Simulation summary

According to r²SCAN with spin–orbit coupling, CaPbBi2O6 (R3) has an E<sub>g</sub> (r2SCAN+SOC) of 2.47 eV.

According to r²SCAN with spin–orbit coupling, BaY2S4 (Pnma) has an E<sub>g</sub> (r2SCAN+SOC) of 2.12 eV.

According to r²SCAN with spin–orbit coupling, K<sub>2</sub>ZnSn<sub>2</sub>Se<sub>6</sub> (P4/ncc) has an E<sub>g</sub> (r2SCAN+SOC) of 1.85 eV. In the lab, K2ZnSn2Se6 (tetragonal) shows a band gap of 1.71 eV.

According to r²SCAN with spin–orbit coupling, KBaYBr<sub>6</sub> (P-31c) has an E<sub>g</sub> (r2SCAN+SOC) of 4.69 eV.

At the r²SCAN with spin–orbit coupling level, Li<sub>2</sub>YScPd<sub>2</sub>Sn<sub>2</sub> (P-4m2) shows an E<sub>g</sub> (r2SCAN+SOC) of 0.33 eV.

According to r²SCAN with spin–orbit coupling, C9H10AsNO4 (P-1) has an E<sub>g</sub> (r2SCAN+SOC) of 3.22 eV.

According to r²SCAN with spin–orbit coupling, FrBi(CO<sub>3</sub>)<sub>2</sub> (C2/c) has an E<sub>g</sub> (r2SCAN+SOC) of 3.87 eV.

According to r²SCAN with spin–orbit coupling, SrMoN3 (P1) has an E<sub>g</sub> (r2SCAN+SOC) of 0.82 eV.

According to r²SCAN with spin–orbit coupling, RbBaSb (P6<sub>3</sub>/mmc) has an E<sub>g</sub> (r2SCAN+SOC) of 0.70 eV.

At the r²SCAN with spin–orbit coupling level, C18H14OS2 (P-1) shows an E<sub>g</sub> (r2SCAN+SOC) of 2.61 eV.

According to r²SCAN with spin–orbit coupling, Rb<sub>3</sub>Au<sub>2</sub>TlSb<sub>2</sub> (Pm) has an E<sub>g</sub> (r2SCAN+SOC) of 0.17 eV.

At the r²SCAN with spin–orbit coupling level, MgCdIn<sub>2</sub>Cl<sub>6</sub> (P4mm) shows an E<sub>g</sub> (r2SCAN+SOC) of 2.94 eV.